Simulation summary

| Compound | Space group | Method | Result |
|---|---|---|---|
| Sr3Mg4Ge4 | Immm | r2SCAN | ρ_calc 4.05 g/cm^3; energy relative to the most stable decomposition products 14 meV atom⁻¹; cohesive energy per atom 3.10 eV/atom; electronic DOS g(E_F) 0.10 per eV per atom |
| (101) AgInSiSe₄ surface | I-4 | r2SCAN+rVV10 | surface energy σ 0.54 J m-2 |
| tetragonal barium peroxide | - | HSE06 | calculated direct band gap 3.84 eV |
| Fe₇Co₂ | P-3m1 | OFR2 | calculated energy gap 0.00 eV |